First-principles data

Formula; Space group; Functional; Remark; Heat of formation [eV per atom]
Zr2Rb2O5; P4/mmm; DFT-r2SCAN; doubtful: it includes the strain energy of another functional's geometry; -2.98
Li3AuSe2; Cmme; DFT-PBE; doubtful: it includes the strain energy of another functional's geometry; -0.79
Sn2S3Se; P2/m; r²SCAN+rVV10; doubtful: it includes the strain energy of another functional's geometry; -0.55
ZrMoN2; P-6; DFT-PBEsol; doubtful; -1.20
TiCoTlF7; Cmcm; PBE+U; -; -2.96
AuCs2AsCl6; Fm-3m; WC; doubtful: it includes the strain energy of another functional's geometry; -1.39
W2Ti2CN; I-4m2; DFT-PBE; doubtful: it includes the strain energy of another functional's geometry; -0.53
ZrSi5N8; Pm; PET-OMat-S (machine-learned potential); -; -1.08
NiFe4; I4/mmm; r²SCAN+rVV10; doubtful: it includes the strain energy of another functional's geometry; -0.03
TaNbVN3; P3m1; MS2; doubtful: it includes the strain energy of another functional's geometry; -1.14
Sn2Cu3Ni3; R-3m; DFT-PBE; -; -0.06
Sr2AlTaO6 (strontium aluminum tantalate); P4/mmm; DFT-PBEsol; -; -3.13
CoAgC2; Amm2; MACE-MPA-0 (machine-learned potential); -; 0.98
AlInO3; R32; DFT (LDA); doubtful: it includes the strain energy of another functional's geometry; -2.49
NbVLi2O6; R3; DFT-PBE; -; -2.45
Si3Sb4; Fd-3m; DFT-PBE; doubtful: it includes the strain energy of another functional's geometry; 0.38